Calculated properties

We ran GGA-PBE on AgO3W (space group Pm-3m, No. 221) and found that its Voigt–Reuss–Hill shear modulus is 64.33 GPa, its polycrystalline Young's modulus (Hill) is 176.0 GPa, its elastic tensor component C11 is 421.2 GPa, its elastic tensor component C12 is 122.2 GPa, its elastic tensor component C44 is 33.60 GPa and its Poisson's ratio from the Hill-averaged bulk and shear moduli is 0.368.
We ran MACE-MPA-0 (machine-learned potential) on ordered Hf0.5Ti0.5Ge (space group Pmma, No. 51) and found that its Voigt–Reuss–Hill shear modulus is 29.27 GPa, its polycrystalline Young's modulus (Hill) is 81.62 GPa, its Poisson's ratio from the Hill-averaged bulk and shear moduli is 0.394, its aggregate compressional wave velocity V_P is 4.370 km s⁻¹, its polycrystalline shear wave velocity is 1.825 km s⁻¹ and its Θ_D (elastic) is 236.5 K.
When Ga3P2Sb (space group I-4m2, No. 119) (on the lattice of Ga3As2Sb) is calculated with PET-OMat-S (machine-learned potential), the Voigt–Reuss–Hill shear modulus is 34.48 GPa, the polycrystalline Young's modulus (Hill) is 80.63 GPa, the elastic tensor component C11 is 89.88 GPa, the elastic tensor component C12 is 8.50 GPa, the elastic tensor component C13 is 24.15 GPa and the elastic tensor component C33 is 72.19 GPa.
When CGe3NbSi3 (space group R3m, No. 160) is calculated with PET-OMat-S (machine-learned potential), the Voigt–Reuss–Hill shear modulus is 18.39 GPa, the polycrystalline Young's modulus (Hill) is 51.21 GPa, the elastic tensor component C11 is 87.95 GPa, the elastic tensor component C12 is 66.59 GPa, the elastic tensor component C13 is 67.19 GPa and the elastic tensor component C33 is 165.5 GPa.
We ran PET-OMat-S (machine-learned potential) on AgTh2 (space group I4/mcm, No. 140) and found that its Voigt–Reuss–Hill shear modulus is 17.84 GPa, its polycrystalline Young's modulus (Hill) is 49.38 GPa, its elastic tensor component C11 is 93.08 GPa, its elastic tensor component C12 is 74.26 GPa, its elastic tensor component C13 is 49.26 GPa and its elastic tensor component C33 is 106.6 GPa.
When Ba2O9SrZr3 (space group Pmm2, No. 25) is calculated with rigid-ion Morse (force field) (remark: doubtful), the Voigt–Reuss–Hill shear modulus is 102.5 GPa, the polycrystalline Young's modulus (Hill) is 258.6 GPa, the Poisson's ratio from the Hill-averaged bulk and shear moduli is 0.262, the aggregate compressional wave velocity V_P is 7.337 km s⁻¹, the polycrystalline shear wave velocity is 4.169 km s⁻¹ and the Θ_D (elastic) is 564.0 K.
When AsBiCaCd2 (space group P3m1, No. 156) is calculated with PET-OMAD-S (machine-learned potential), the Voigt–Reuss–Hill shear modulus is 17.57 GPa, the polycrystalline Young's modulus (Hill) is 46.31 GPa, the elastic tensor component C11 is 75.02 GPa, the elastic tensor component C12 is 33.32 GPa, the elastic tensor component C13 is 26.62 GPa and the elastic tensor component C33 is 61.36 GPa.
We ran r²SCAN+rVV10 on antiperovskite Ca3OSn and found that its Voigt–Reuss–Hill shear modulus is 52.98 GPa, its polycrystalline Young's modulus (Hill) is 123.8 GPa, its elastic tensor component C11 is 125.1 GPa, its elastic tensor component C12 is 30.68 GPa and its elastic tensor component C44 is 57.20 GPa.
When NiSi4Zr3 (space group Pm, No. 6) is calculated with PET-OMat-S (machine-learned potential), the Voigt–Reuss–Hill shear modulus is 46.46 GPa and the polycrystalline Young's modulus (Hill) is 122.9 GPa.
When Cu6GaSi (space group Pmm2) is calculated with PET-OMAD-S (machine-learned potential), the Voigt–Reuss–Hill shear modulus is 51.36 GPa, the polycrystalline Young's modulus (Hill) is 137.0 GPa, the Poisson's ratio from the Hill-averaged bulk and shear moduli is 0.334, the aggregate compressional wave velocity V_P is 4.935 km s⁻¹, the polycrystalline shear wave velocity is 2.464 km s⁻¹ and the Θ_D (elastic) is 361.9 K.
When ordered ZnS0.5Se0.5 (space group P3m1, No. 156) is calculated with DFT-LDA, the Voigt–Reuss–Hill shear modulus is 27.67 GPa, the polycrystalline Young's modulus (Hill) is 74.90 GPa, the elastic tensor component C11 is 122.8 GPa, the elastic tensor component C12 is 70.95 GPa and the elastic tensor component C13 is 57.25 GPa.
We ran PET-MAD-S 1.6 (machine-learned potential) on elpasolite Cl6Cs2NaSb and found that its Voigt–Reuss–Hill shear modulus is 11.84 GPa, its polycrystalline Young's modulus (Hill) is 29.87 GPa, its elastic tensor component C11 is 43.01 GPa, its elastic tensor component C12 is 9.81 GPa, its elastic tensor component C44 is 9.41 GPa and its Poisson's ratio from the Hill-averaged bulk and shear moduli is 0.262.
We ran GGA-PBE on cubic FLaO (space group F-43m, No. 216) and found that its Voigt–Reuss–Hill shear modulus is 47.10 GPa, its polycrystalline Young's modulus (Hill) is 124.8 GPa, its relative energy vs. the R-3m polymorph is 55.69 meV per atom, its Poisson's ratio from the Hill-averaged bulk and shear moduli is 0.325 and its aggregate compressional wave velocity V_P is 5.488 km s⁻¹.
When Cd4Fe2Se3Te3 (space group Pm, No. 6) is calculated with SevenNet-l3i5 (machine-learned potential), the Voigt–Reuss–Hill shear modulus is 12.20 GPa and the polycrystalline Young's modulus (Hill) is 33.49 GPa.
We ran MACE-MPA-0 (machine-learned potential) on zinc-blende GaP (space group F-43m) and found that its Voigt–Reuss–Hill shear modulus is 41.22 GPa, its polycrystalline Young's modulus (Hill) is 105.6 GPa, its elastic tensor component C11 is 120.6 GPa, its elastic tensor component C12 is 59.99 GPa, its elastic tensor component C44 is 50.64 GPa and its Poisson's ratio from the Hill-averaged bulk and shear moduli is 0.281. Measurements on GaP (F-43m) find a shear modulus of 56.5 GPa, a Young's modulus of 140 GPa, a C11 of 143.6 GPa (single crystal, Brillouin scattering), a C12 of 65.2 GPa (zinc blende), a C44 of 70.47 GPa (zincblende, single crystal, 300 K, n-type, 1-8e16 cm-3) and a Poisson's ratio of 0.31 (single crystal).
We ran PET-MAD-S 1.6 (machine-learned potential) on Pd (space group Fm-3m) and found that its Voigt–Reuss–Hill shear modulus is 39.28 GPa, its polycrystalline Young's modulus (Hill) is 109.6 GPa, its total energy relative to the hexagonal close-packed (A3) phase is -32.65 meV per atom, its Poisson's ratio from the Hill-averaged bulk and shear moduli is 0.395, its aggregate compressional wave velocity V_P is 4.369 km s⁻¹ and its polycrystalline shear wave velocity is 1.819 km s⁻¹. Experiment gives it a shear modulus of 43.5 GPa (fcc), a Young's modulus of 113 GPa (polycrystal, 291 K, cast, static or longitudinal vibrations), a Poisson's ratio of 0.39 (fcc, 298 K, annealed), a longitudinal speed of sound of 4.599 km/s (298 K, quasi-isotropic) and a transverse speed of sound of 1.958 km/s (298 K, quasi-isotropic).
We ran SevenNet-0 (machine-learned potential) on CInNZr (space group P4/mmm, No. 123) and found that its Voigt–Reuss–Hill shear modulus is 101.5 GPa, its polycrystalline Young's modulus (Hill) is 261.9 GPa, its elastic tensor component C11 is 342.6 GPa, its elastic tensor component C12 is 134.1 GPa, its elastic tensor component C13 is 124.5 GPa and its elastic tensor component C33 is 420.9 GPa.
When Cd2HgSeTe2 (space group I-4m2, No. 119) is calculated with Stillinger-Weber (force field), the Voigt–Reuss–Hill shear modulus is 20.48 GPa, the polycrystalline Young's modulus (Hill) is 53.46 GPa, the elastic tensor component C11 is 74.76 GPa, the elastic tensor component C12 is 26.81 GPa, the elastic tensor component C13 is 35.31 GPa and the elastic tensor component C33 is 67.68 GPa.
We ran PET-MAD-S 1.6+D3(BJ) (machine-learned potential) on BiTaF8 (space group Cmmm) and found that its Voigt–Reuss–Hill shear modulus is 18.70 GPa, its polycrystalline Young's modulus (Hill) is 50.30 GPa and its Poisson's ratio from the Hill-averaged bulk and shear moduli is 0.345.
When InLi (space group Pm-3m, No. 221) is calculated with DFT-LDA, the Voigt–Reuss–Hill shear modulus is 25.15 GPa, the polycrystalline Young's modulus (Hill) is 62.68 GPa, the elastic tensor component C11 is 55.15 GPa, the elastic tensor component C12 is 34.21 GPa, the elastic tensor component C44 is 44.58 GPa and the Poisson's ratio from the Hill-averaged bulk and shear moduli is 0.246.
We ran SevenNet-0 (machine-learned potential) on CrMoN4W2 (space group P-3m1, No. 164) and found that its Voigt–Reuss–Hill shear modulus is 68.54 GPa, its polycrystalline Young's modulus (Hill) is 194.1 GPa, its elastic tensor component C11 is 547.0 GPa, its elastic tensor component C12 is 374.6 GPa, its elastic tensor component C13 is 227.5 GPa and its elastic tensor component C33 is 711.1 GPa.
When GdLaPt4 (space group F-43m, No. 216) is calculated with PET-OMat-S (machine-learned potential), the Voigt–Reuss–Hill shear modulus is 54.07 GPa, the polycrystalline Young's modulus (Hill) is 144.3 GPa, the elastic tensor component C11 is 201.2 GPa, the elastic tensor component C12 is 117.0 GPa and the elastic tensor component C44 is 63.90 GPa.
When ordered Hg0.25Zn0.75Te (space group P3m1, No. 156) is calculated with PET-OMat-S+D3(BJ) (machine-learned potential), the Voigt–Reuss–Hill shear modulus is 17.93 GPa, the polycrystalline Young's modulus (Hill) is 47.52 GPa, the elastic tensor component C11 is 68.17 GPa, the elastic tensor component C12 is 35.35 GPa, the elastic tensor component C13 is 28.03 GPa and the elastic tensor component C33 is 88.94 GPa.
We ran SevenNet-0 (machine-learned potential) on NaY3S3TeSe (space group P-6) and found that its Voigt–Reuss–Hill shear modulus is 4.93 GPa, its polycrystalline Young's modulus (Hill) is 14.01 GPa, its elastic tensor component C11 is 41.85 GPa, its elastic tensor component C12 is 36.62 GPa, its elastic tensor component C13 is 16.13 GPa and its elastic tensor component C33 is 48.50 GPa.
When Ca2CdS4Zn (space group P4/mmm, No. 123) is calculated with SevenNet-l3i5 (machine-learned potential), the Voigt–Reuss–Hill shear modulus is 32.40 GPa, the polycrystalline Young's modulus (Hill) is 82.86 GPa, the elastic tensor component C11 is 114.4 GPa, the elastic tensor component C12 is 37.83 GPa, the elastic tensor component C13 is 34.05 GPa and the elastic tensor component C33 is 121.0 GPa.
When GeTi (space group F-43m, No. 216) (on the lattice of PbGe) is calculated with GGA-PBE, the Voigt–Reuss–Hill shear modulus is 9.27 GPa, the polycrystalline Young's modulus (Hill) is 22.76 GPa, the elastic tensor component C11 is 25.42 GPa, the elastic tensor component C12 is 8.15 GPa and the elastic tensor component C44 is 9.72 GPa.
We ran PET-OMat-S (machine-learned potential) on NbSiC2 (space group P63mc) and found that its Voigt–Reuss–Hill shear modulus is 80.07 GPa, its polycrystalline Young's modulus (Hill) is 209.8 GPa, its elastic tensor component C11 is 321.0 GPa, its elastic tensor component C12 is 112.8 GPa, its elastic tensor component C13 is 109.6 GPa and its elastic tensor component C33 is 355.1 GPa.
When CuIr2 (space group I4/mmm, No. 139) is calculated with MACE-MPA-0 (machine-learned potential), the Voigt–Reuss–Hill shear modulus is 117.0 GPa, the polycrystalline Young's modulus (Hill) is 302.8 GPa, the elastic tensor component C11 is 510.4 GPa, the elastic tensor component C12 is 128.3 GPa, the elastic tensor component C13 is 187.5 GPa and the elastic tensor component C33 is 263.9 GPa.
When CdPb2Se3 (space group P-3m1, No. 164) is calculated with PET-MAD-S 1.6 (machine-learned potential), the Voigt–Reuss–Hill shear modulus is 20.34 GPa, the polycrystalline Young's modulus (Hill) is 54.19 GPa, the elastic tensor component C11 is 76.79 GPa, the elastic tensor component C12 is 42.75 GPa, the elastic tensor component C13 is 41.75 GPa and the elastic tensor component C33 is 77.48 GPa.
We ran GGA-PBEsol on RuSi (space group P213, No. 198) (on the lattice of CoSi) and found that its Voigt–Reuss–Hill shear modulus is 208.8 GPa, its polycrystalline Young's modulus (Hill) is 558.3 GPa, its elastic tensor component C11 is 839.7 GPa, its elastic tensor component C12 is 437.0 GPa and its elastic tensor component C44 is 213.9 GPa.
When Ge7Ni6Pd2Si (space group Pm, No. 6) is calculated with SevenNet-0 (machine-learned potential), the Voigt–Reuss–Hill shear modulus is 27.87 GPa, the polycrystalline Young's modulus (Hill) is 78.25 GPa, the Poisson's ratio from the Hill-averaged bulk and shear moduli is 0.404, the aggregate compressional wave velocity V_P is 4.633 km s⁻¹, the polycrystalline shear wave velocity is 1.859 km s⁻¹ and the Θ_D (elastic) is 259.0 K.
We ran r²SCAN on Ba2GaO6Os (space group Fm-3m, No. 225) (remark: not the ground state) and found that its Voigt–Reuss–Hill shear modulus is 90.06 GPa, its polycrystalline Young's modulus (Hill) is 230.3 GPa, its elastic tensor component C11 is 257.8 GPa, its elastic tensor component C12 is 131.2 GPa, its elastic tensor component C44 is 114.1 GPa and its largest local spin magnetic moment μ_spin is 1.355 Bohr magnetons.